Computed values

amorphous In-Zn-O with In:Zn = 1:5, In atom (with a share of the trapped electrons; neighbours O at 2.08, 2.16 and 2.24 Å; nearest metal Zn at 2.68 Å; 1.25 Å from the defect) at an O vacancy (charge 0; the missing O was bonded to 2 In and 2 Zn; nearest metals In at 1.2 Å, Zn at 2.0 Å, In at 2.5 Å, Zn at 2.7 Å and Zn at 3.6 Å); HSE06 ΔSCF on r²SCAN geometries (remark: not checked against measurements; a learned potential made the glass); EB(In 3d) − ⟨EB(In 3d, defect-free film)⟩ -0.35 eV
amorphous indium gallium zinc oxide with an atomic ratio of In:Ga:Zn = 4:1:1, In atom (with a share of the trapped electrons; neighbours O at 2.12 and 2.16 Å; H at 1.82 Å; nearest metal In at 2.86 Å; 1.44 Å from the defect) at an O vacancy holding one H (charge -1; as H on metal; the missing O was bonded to 3 In; nearest metals In at 1.4 Å, In at 2.2 Å, In at 2.6 Å, In at 3.6 Å and Ga at 3.8 Å); r²SCAN ΔSCF (remark: not checked against measurements; a learned potential made the glass; metals trap two of the electrons, and in HSE06 such forms are almost never as stable as charge +1; includes a lasting rearrangement of the glass; without the cell's charged background, about 0.2 eV higher per unit of positive charge); EB(In 3d) − ⟨EB(In 3d, defect-free film)⟩ 0.13 eV
InGaZnO4 (amorphous, quench rate = 270 K/ps), metal with a share of the trapped electrons at interstitial H (charge -1; with two electrons trapped on metals); r²SCAN ΔSCF (remark: not checked against measurements; a learned potential made the glass; without the cell's charged background, about 0.2 eV higher per unit of positive charge; some sites may ionize in a larger cell; some sites aren't minima in HSE06; some sites include a lasting rearrangement of the glass; most sites are probably less stable than at charge +1); In 3d binding energy minus its mean value in the defect-free film (averaged over 38 In sites) -0.42 eV; lowest shift in In 3d core-electron binding energy (ΔCEBE) among 38 indium sites, measured from the indium mean in the defect-free film -0.85 eV; In 3d core-level binding energy shift relative to the In average in the defect-free film (maximum over 38 sites where the atom is In) 0.08 eV; In 3d BE shift vs. the defect-free film's In mean (average of the 18 sites with 4 O as bonded neighbors) -0.46 eV
amorphous In2O3, In atom (with a share of the trapped electrons; neighbours O at 2.20, 2.22, 2.30, 2.41 and 2.42 Å; nearest metal In at 2.84 Å; 1.85 Å from the defect) at an O vacancy with one H 2.1 Å away (charge -1; as H on metal; the missing O was bonded to 3 In; the metals nearest to the vacant site are In at 1.6 Å, In at 1.8 Å, In at 2.1 Å, In at 3.6 Å and In at 3.8 Å); HSE06 ΔSCF on r²SCAN geometries (remark: not checked against measurements; a learned potential made the glass; it may ionize in a larger cell; metals trap two of the electrons, and in HSE06 such forms are almost never as stable as charge +1; without the cell's charged background, about 0.2 eV higher per unit of positive charge); EB(In 3d) − ⟨EB(In 3d, defect-free film)⟩ -0.38 eV
amorphous SiO2 on amorphous InGaZnO4, In atom (bonded to 4 O at 1.99 to 2.42 Å and 1 N at 2.17 Å; bonded to the added N; 0.5 Å into the amorphous SiO2 from the interface) at an O vacancy with added N (charge -1; at the interface) in a stack; PBEsol ΔSCF on HSE06 geometries (remark: atoms' shifts narrowly missed their lab check; one small model of the interface; includes a wider rearrangement of the stack); In 3d binding energy shift with respect to the same atom without the defect -0.03 eV; initial-state In 3d binding energy shift relative to the same atom in the defect-free structure 0.06 eV; final-state contribution to the In 3d core-level shift relative to the same atom without the defect -0.09 eV
amorphous In-Zn-O with In:Zn = 5:1, In atom (neighbours O at 2.07, 2.09, 2.14, 2.15 and 2.24 Å; nearest metal Zn at 2.92 Å; 2.34 Å from the defect) at an O vacancy (charge +2; the missing O was bonded to 2 In and 1 Zn; nearest metals Zn at 2.3 Å, In at 2.3 Å, In at 2.5 Å, Zn at 3.0 Å and Zn at 3.1 Å); LAK ΔSCF on r²SCAN geometries (remark: not checked against measurements; a learned potential made the glass; without the cell's charged background, about 0.2 eV higher per unit of positive charge); EB(In 3d) − ⟨EB(In 3d, defect-free film)⟩ 0.35 eV
amorphous In-Ga-Zn oxide (In:Ga:Zn = 10:1:1), In atom (with a share of the trapped electrons; neighbours O at 2.25, 2.26, 2.26 and 2.36 Å; nearest metal Zn at 3.04 Å; 1.9 Å from the defect) at an O vacancy with one H 2.6 Å away (charge -1; as H on metal; the missing O was bonded to 3 In; the metals nearest to the vacant site are In at 1.9 Å, In at 2.2 Å, In at 2.3 Å, In at 2.9 Å and Zn at 3.2 Å); r²SCAN ΔSCF (remark: not checked against measurements; a learned potential made the glass; it may ionize in a larger cell; metals trap two of the electrons, and in HSE06 such forms are almost never as stable as charge +1; without the cell's charged background, about 0.2 eV higher per unit of positive charge); EB(In 3d) − ⟨EB(In 3d, defect-free film)⟩ -0.15 eV